With r2SCAN, we obtain for the neutral cadmium vacancy (V_Cd) (site 2 of 4) in ordered Cd₀.₈₇₅Zn₀.₁₂₅S [Imm2] (supercell of 32 atoms) (remark: doubtful: the moment doesn't fit the electron count, so bands are partly filled on this k-mesh) a total spin magnetic moment of the cell of 1.54 μB and a maximum local spin moment of 0.164 μB. Calculations on Re substituting for Sr in SrSnO3 [Imma] (1 in 8) with r2SCAN+rVV10 (remark: doubtful: the moment doesn't fit the electron count, so bands are partly filled on this k-mesh) yield a total spin magnetic moment of the cell of 3.957 μB and a maximum local spin moment of 2.229 μB.